Computed values

Within hybrid DFT (HSE06), RuMnBa2O6 in I4/mmm is found to have a largest unsigned sphere-projected magnetic moment among manganese sites of 3.29 Bohr magnetons, a largest unsigned sphere-projected magnetic moment among ruthenium sites of 1.59 Bohr magnetons and a largest unsigned sphere-projected magnetic moment among oxygen sites of 0.20 Bohr magnetons. Ag3CsF6 in P1 was studied in hybrid DFT (HSE06), where its largest unsigned sphere-projected magnetic moment among silver sites equals 0.58 Bohr magnetons and its largest unsigned sphere-projected magnetic moment among fluorine sites equals 0.11 Bohr magnetons. CsRuN6H18Cl4O8 in R-3 was studied in hybrid DFT (HSE06), where its largest unsigned sphere-projected magnetic moment among ruthenium sites equals 0.72 Bohr magnetons. Within hybrid DFT (HSE06), LuNa2F6 in P1 is found to have a largest unsigned sphere-projected magnetic moment among fluorine sites of 0.51 Bohr magnetons. Fe2EuBr8 in C2/m was studied in hybrid DFT (HSE06), where its largest unsigned sphere-projected magnetic moment among europium sites equals 6.84 Bohr magnetons, its largest unsigned sphere-projected magnetic moment among iron sites equals 3.90 Bohr magnetons and its largest unsigned sphere-projected magnetic moment among bromine sites equals 0.17 Bohr magnetons. Within hybrid DFT (HSE06), Co3AsO8 in C2/m is found to have a largest unsigned sphere-projected magnetic moment among cobalt sites of 1.02 Bohr magnetons. Fr2KC2O6 in C2/m was studied in hybrid DFT (HSE06), where its largest unsigned sphere-projected magnetic moment among oxygen sites equals 0.11 Bohr magnetons. BiMnO(PO4) in P21/c was studied in hybrid DFT (HSE06), where its largest unsigned sphere-projected magnetic moment among manganese sites equals 4.22 Bohr magnetons. Within hybrid DFT (HSE06), CeZr2F11 in Ibam is found to have a largest unsigned sphere-projected magnetic moment among cerium sites of 0.95 Bohr magnetons. ZnBa2SbO6 in R-3m was studied in hybrid DFT (HSE06), where its largest unsigned sphere-projected magnetic moment among oxygen sites equals 0.27 Bohr magnetons and its largest unsigned sphere-projected magnetic moment among zinc sites equals 0.22 Bohr magnetons. UInI6 in R-3 was studied in hybrid DFT (HSE06), where its largest unsigned sphere-projected magnetic moment among uranium sites equals 2.82 Bohr magnetons. Pa4CeO10 in I4/mmm was studied in hybrid DFT (HSE06), where its largest unsigned sphere-projected magnetic moment among cerium sites equals 0.94 Bohr magnetons and its largest unsigned sphere-projected magnetic moment among protactinium sites equals 0.72 Bohr magnetons. Sc3PtNa4O8 in C2/m was studied in hybrid DFT (HSE06), where its largest unsigned sphere-projected magnetic moment among platinum sites equals 0.49 Bohr magnetons and its largest unsigned sphere-projected magnetic moment among oxygen sites equals 0.18 Bohr magnetons. Within hybrid DFT (HSE06), Mn5MgO9F in P1 is found to have a largest unsigned sphere-projected magnetic moment among manganese sites of 3.33 Bohr magnetons. Within hybrid DFT (HSE06), CuY4O7 in C2/m is found to have a largest unsigned sphere-projected magnetic moment among copper sites of 0.65 Bohr magnetons. Within hybrid DFT (HSE06), Pd2AuF8 in C2/m is found to have a largest unsigned sphere-projected magnetic moment among palladium sites of 0.60 Bohr magnetons and a largest unsigned sphere-projected magnetic moment among gold sites of 0.58 Bohr magnetons.